Simulation summary

WV<sub>2</sub>SiGe<sub>5</sub> (No. 1)
functional: DFT (PBEsol)
DOS within ~0.2 eV of E<sub>F</sub>: 0.490 states/eV per atom

C<sub>12</sub>H<sub>36</sub>Br<sub>2</sub>P<sub>4</sub>Tc (No. 121)
functional: rVV10
net spin moment: 0.02 μ_B/atom

MnNi2 (Immm)
functional: DFT (PBEsol)
remark: not the ground state
DOS within ~0.2 eV of E<sub>F</sub>: 1.669 states/eV per atom
average v<sub>F</sub>: 2.103 10⁵ m/s
spin polarization P close to the Fermi level: 44.95 %
highest spin magnetic moment among all atomic sites: 1.825 μB

CuZn<sub>2</sub>La<sub>2</sub> (No. 12)
functional: r2SCAN meta-GGA
compression modulus: 52 GPa

Ru<sub>4</sub>La<sub>2</sub>GeSb<sub>3</sub> (No. 115), same cell size and shape as La<sub>2</sub>Ni<sub>4</sub>GeSb<sub>3</sub>
functional: DFT-LDA
remark: doubtful
DOS within ~0.2 eV of E<sub>F</sub>: 0.666 states/eV per atom

SnWS<sub>2</sub>Se<sub>2</sub> (No. 156)
functional: r2SCAN+rVV10
DOS within ~0.2 eV of E<sub>F</sub>: 0.234 states/eV per atom

Pd<sub>5</sub>Fe<sub>2</sub> (No. 15), ε = -2.4% along [010], all other strain components zero
functional: MACE-MPA-0 (machine-learned potential)
E(ε) − E(0): 6.910 meV per atom
uniaxial stress σ (positive in tension): -6.484 GPa

CrRaSeO<sub>6</sub> (No. 149), under 6 GPa pressure
functional: HSEsol
net spin moment: 0.22 μ_B/atom

AlCu<sub>2</sub>Rh<sub>2</sub>Ti<sub>3</sub> (No. 25), under biaxial strain of +2.4% in the (001) plane
functional: HSE06 hybrid DFT
theoretical bandgap: 0.00 eV

V3Pb (Cmcm)
functional: HSE06 hybrid DFT
lowest q = 0 optical phonon frequency ν<sub>opt</sub> (minus sign if imaginary): 72.13 cm⁻¹

Mn<sub>6</sub>CoFe<sub>5</sub> (No. 71)
functional: DFT (PBEsol)
remark: doubtful
net spin moment: 0.07 μ_B/atom

Bi<sub>3</sub>CuRh<sub>4</sub>La<sub>2</sub> (No. 115)
functional: N12
DOS within ~0.2 eV of E<sub>F</sub>: 0.638 states/eV per atom

HgAgLa<sub>2</sub> (No. 225)
functional: r2SCAN+rVV10
formation energy: -0.43 eV atom⁻¹

In<sub>2</sub>Hf<sub>3</sub> (No. 166)
functional: DFT-LDA
theoretical bandgap: 0.00 eV

HfTaNb₂S₈ (No. 12)
functional: r2SCAN+D3(BJ)
DOS within ~0.4 eV of E<sub>F</sub>: 0.356 states/eV per atom

In<sub>2</sub>SeS (No. 187)
functional: DFT-LDA
lowest q = 0 optical phonon frequency ν<sub>opt</sub> (minus sign if imaginary): 18.56 cm⁻¹